Task: estimate the r²SCAN result for a neutral F vacancy (site 4 of 6) in K2AsHF6 [P1] (30-atom cell, μ_i = μ_i(pure element)).
Answer: defect formation energy 5.4 eV

Q: What does PBEsol give for the (0 1 0) surface plane of Ga4BNP4 [Cm] (3.6 Å thick film)?
A: The E_surf is 0.5 J/m^2.

Task: estimate the HISS result for the (001) surface of Zr6NbRh5 [Immm] (6.9 Å film).
Answer: calculated E_gap 0.0 eV

Task: estimate the PBEsol result for Sm-type lithium.
Answer: density of states within about 0.2 eV of the Fermi energy 0.492 states/eV per atom and mean magnitude of the group velocity on the Fermi surface 7.686 10⁵ m/s

Task: estimate the rev-vdW-DF2 result for neutral Li in an interstitial position in ordered Sn0.8Ge0.2Se2 [P-3m1] (45-atom cell, μ_i = μ_i(pure element)) (remark: doubtful: it includes the strain energy of another functional's geometry).
Answer: defect formation energy -1.8 eV

Task: estimate the HISS result for a sheet of Ta2CS2.
Answer: work function 5.7 eV

Q: What does GAM give for the (11-20) surface plane of ordered Cs0.8K0.2H [R-3m] (4.3 Å thick film)?
A: The VBM depth below vacuum is 3.2 eV.

Q: What does HISS give for a neutral Mn vacancy in MnPdP [P-62m] (calculated in a cell of 27 atoms)?
A: The density of states within about 0.4 eV of the Fermi energy is 0.261 states/eV per atom, the spin polarization around the Fermi energy is 10.10 %, the M_tot per cell is 27.36 Bohr magnetons and the maximum local spin moment is 3.776 Bohr magnetons.

Q: What does r2SCAN+D3(BJ) give for PtSSe [Cm]?
A: The lattice parameter a is 12.27 Å, the lattice parameter b is 3.631 Å, the c-axis lattice parameter is 8.231 Å, the density is 8.430 g/cm^3, the ⟨d_NN⟩ is 2.424 Å and the angle β between the conventional lattice vectors a and c is 99.52 degrees.

Task: estimate the HSE06 result for a substitutional Al impurity at the Pb site (site 1 of 2) in Pb2HfSnO6 [R3] (on 1 of 6 sublattice sites) (remark: doubtful: it includes the strain energy of another functional's geometry).
Answer: substitution energy -1.3 eV

Q: What does r2SCAN+D3(BJ) give for Li2Y2I5Br3 [Cm]?
A: The volume per atom is 34 Å3/atom.

Q: What does AM05 give for Hf3TaO [R-3m]?
A: The density of states within about 0.4 eV of the Fermi energy is 0.644 states/eV per atom.

Task: estimate the r²SCAN result for the (11-20) surface of RbBrF2 [R-3m] (4.6 Å film).
Answer: calculated minimum direct energy gap 3.963 eV

Task: estimate the PBEsol result for a substitutional Cd impurity at the Al site in Ba3AlO5 [I4/mcm] (on 1 of 8 sublattice sites).
Answer: density of states within about 0.4 eV of the Fermi energy 0.848 states/eV per atom

Task: estimate the PBEsol result for the (1 1 0) surface plane of SrCaAuAg [F-43m] (5.2 Å thick film).
Answer: E_surf 0.5 J/m^2

Task: estimate the r2SCAN+D3(BJ) result for a substitutional Br impurity at the C site in MAX-phase V2GaC (on 1 of 8 sublattice sites).
Answer: substitution energy 5.7 eV

Q: What does MACE-MPA-0 (machine-learned potential) give for a substitutional Te impurity at the Sn site in chalcopyrite cadmium tin arsenide (on 1 of 8 sublattice sites)?
A: The substitution energy is 1.4 eV.

Q: What does PET-OMat-S (machine-learned potential) give for a neutral Ga-on-Al antisite defect (site 1 of 2) in Ga2Al2B3P7 [Cm] (42-atom cell, μ_i = μ_i(pure element))?
A: The defect formation energy is 0.4 eV.

Q: What does HSE06+D3 give for Te2As2S [R-3m] (remark: doubtful)?
A: The reciprocal of the direction-averaged inverse hole effective mass is 0.300 m0.

Task: estimate the r2SCAN+SOC result for a substitutional As impurity at the N site (next to 2 Al and 2 Ga) in Ga3Al2N2P3 [Cm] (on 1 of 6 sublattice sites).
Answer: calculated width of the largest electronic gap close to E_F 0.891 eV and calculated gap between the highest occupied and lowest unoccupied levels 0.891 eV

Task: estimate the r²SCAN result for a substitutional Bi impurity at the Zr site in ZrGe2O6 [C2/c] (on 1 of 4 sublattice sites).
Answer: lattice parameter a 10.27 Å, lattice parameter b 9.393 Å, c-axis lattice parameter 5.653 Å, average distance from the impurity site to the 6 nearest atoms 2.253 Å and change in average atomic volume 0.582 %

Q: What does PBEsol give for a substitutional Se impurity at the O site (site 2 of 3) in Sr4Fe4O11 [Cmmm] (on 1 of 22 sublattice sites) (remark: not the ground state)?
A: The substitution energy is 4.9 eV.

Q: What does SevenNet-l3i5 (machine-learned potential) give for Sc4Ir2CuAgAl8 [Cm]?
A: The formation enthalpy is -0.7 eV/atom.

Task: estimate the r²SCAN result for Au3SnBiSb [Cmcm].
Answer: density 11.98 g/cm^3, ⟨d_NN⟩ 2.839 Å, lattice parameter a 5.754 Å, lattice parameter b 17.41 Å, c-axis lattice parameter 5.758 Å and mean interatomic distance between antimony and its 6 nearest neighbouring atoms 2.869 Å

Q: What does PBEsol give for a film, in (10-10) orientation, of La2Pd6Al (approximately 10 Å thick, indexed in the ordered unit cell, with Lu on the outermost La sites)?
A: The ⟨d_NN⟩ is 2.533 Å, the geometric thickness (center to center of the outermost atoms) is 7.861 Å and the distance from a substituted site to the nearest host atom in the film is 2.714 Å.

Task: estimate the PBEsol result for La3RhAl3Sn2 [P-62m].
Answer: lowest Γ-point phonon frequency excluding acoustic modes (imaginary reported as negative) 81.66 1/cm

Q: What does mBEEF give for a substitutional Ca impurity at the Mo site in wolframite-type nickel molybdate [P2/c] (with 25% calcium) (remark: not the ground state)?
A: The M_tot per cell is 4 Bohr magnetons and the maximum local spin moment is 0.983 Bohr magnetons.

Task: estimate the SevenNet-0 (machine-learned potential) result for neutral F in an interstitial position in Sr2CdO3 [Immm] (30-atom cell, μ_i = μ_i(pure element)).
Answer: defect formation energy -1.7 eV

Task: estimate the HSE06 result for a neutral Ga vacancy (next to 4 Al and 8 Ga) in Ga6AlSn [P4/mmm] (32-atom cell, μ_i = μ_i(pure element)) (remark: doubtful: it includes the strain energy of another functional's geometry).
Answer: defect formation energy 0.0 eV

Task: estimate the r2SCAN+rVV10 result for the (1 0 0) surface plane of MnBiS2Br [C2/m] (12.5 Å thick film) (remark: not the ground state; doubtful: it includes the strain energy of another functional's geometry).
Answer: E_surf 0.5 J/m^2

Task: estimate the r²SCAN result for a neutral Hf vacancy (site 2 of 2) in Hf3ZrRu4 [Pmmm] (32-atom cell, from the pure elements).
Answer: defect formation energy 4.2 eV

Task: estimate the LDA result for a substitutional Zr impurity at the Hf site (next to 3 Se and 3 Te) in Hf2SnSe4Te2 [P3m1] (on 1 of 8 sublattice sites).
Answer: density of states within about 0.4 eV of the Fermi energy 0.227 states/eV per atom